First-principles data

The (111) surface plane of La2TiVO6 [P2_1/c] was studied in PET-MAD, on structures that it relaxed and DFT didn't (remark: on (111), next to V), where its dissociative adsorption barrier of gas-phase CH4 (MLIP, on MLIP-relaxed structures) equals 0.34 eV, its MLIP activation barrier Ea for dissociation of adsorbed CH4 at MLIP-optimized geometries equals 0.87 eV and its ETS for CH4 dissociation (relaxed and evaluated with an ML potential) equals 0.34 eV.
The (40-41) surface plane of Ce3Y5O13 [R-3] was studied in PET-MAD, on structures that it relaxed and DFT didn't (remark: on (40−41), nearest to O), where its dissociative adsorption barrier of gas-phase CH4 (MLIP, on MLIP-relaxed structures) equals 0.36 eV, its MLIP activation barrier Ea for dissociation of adsorbed CH4 at MLIP-optimized geometries equals 0.68 eV and its ETS for CH4 dissociation (relaxed and evaluated with an ML potential) equals 0.36 eV.